Calculations on YSc2AlN4 in Cm (-1.5% biaxial strain in the (100) plane) with DFT (r2SCAN) yield an electron band mass of 0.30 m_0.
Calculations on tetragonal Li2PdBr4 in P4/mmm, #123 with DFT (r2SCAN) yield an electron band mass of 0.61 m_0.
With DFT (r2SCAN), we obtain for CuPt-ordered InGaP2 in R3m, #160 an electron band mass of 0.11 m_0. In the lab, InGaP2 (partially ordered, R3m) shows an electron mass of 0.08 m_e (film, from linear shift of interface free-electron to acceptor line in GaAs/InGaP2 heterostructure, magneto-photoluminescence).
With GLLB-SC, we obtain for hexagonal ZrSiC2 in P63mc, #186 ((0001) biaxial strain, ε = +0.75%) an electron band mass of 0.58 m_0.
With DFT (PBEsol), we obtain for half-Heusler TaFeSb in F-43m (-0.5% biaxial strain in the (001) plane) (remark: doubtful) an electron band mass of 0.33 m_0.
With DFT (PBEsol), we obtain for calcite-type ZnCO3 ((0001) biaxial strain, ε = +1.5%) an electron band mass of 0.65 m_0.
With DFT-LDA, we obtain for trigonal MgZnSe2 in P3m1, #156 an electron band mass of 0.13 m_0.
With PBE+U, we obtain for monoclinic Pb2Zn2Se3Te in Pm, #6 an electron band mass of 0.23 m_0.
With DFT-LDA, we obtain for orthorhombic CdHgZnTe3 in Imm2, #44 (remark: doubtful: the gap is so narrow that the bands may be inverted) an electron band mass of 0.02 m_0.
With revPBE+D3(BJ), we obtain for monoclinic SrGa2As2 in P21/c, #14 ((001) biaxial strain, ε = -1%) an electron band mass of 0.31 m_0.
With DFT (PBE), we obtain for PbSrTi2O6 in P4/mmm (on the lattice of PbCaTi2O6) (remark: doubtful) an electron band mass of 0.63 m_0.
Calculations on GeSi4C5 in P3m1 with DFT (PBEsol) yield an electron band mass of 0.34 m_0.
Calculations on triclinic SnGeS3Se in P1, #1 with DFT (PBEsol) yield an electron band mass of 0.29 m_0.
With rSCAN, we obtain for trigonal KNaBr2 in P-3m1, #164 an electron band mass of 0.36 m_0.
Calculations on monoclinic GeSi2N4 in P21/m, #11 ((001) biaxial strain, ε = +3%) with GLLB-SC yield an electron band mass of 0.38 m_0.
Calculations on cubic Cu8O2SeS in F-43m, #216 (-3% biaxial strain parallel to (001), zero out-of-plane strain) with DFT (PBEsol) yield an electron band mass of 0.15 m_0.